First-principles data

r2SCAN predicts that FeRh₉Ir₂ [P4/mmm, No. 123] has a nearest-neighbour bond length d(Fe–Rh) of 2.68 Å, a nearest-neighbour spacing d(Rh–Rh) of 2.68 Å and a nearest-neighbour bond length d(Rh–Ir) of 2.69 Å.
r2SCAN predicts that Y2Ni12Si7 [P-6] has a nearest-neighbour bond length d(Ni–Si) of 2.20 Å and a nearest-neighbour bond length d(Y–Si) of 2.93 Å.
r2SCAN predicts that Hf₄SnC₂Bi [P6̄m2, No. 187] has a nearest-neighbour bond length d(Hf–C) of 2.28 Å, a nearest-neighbour bond length d(Hf–Sn) of 3.07 Å and a nearest-neighbour bond length d(Hf–Bi) of 3.09 Å.
r²SCAN+rVV10 gives C₁₀H₈B₂N₄F₄ [C2/m, No. 12] a nearest-neighbour bond length d(C–H) of 1.08 Å, a nearest-neighbour bond length d(C–N) of 1.32 Å and a nearest-neighbour bond length d(B–F) of 1.39 Å.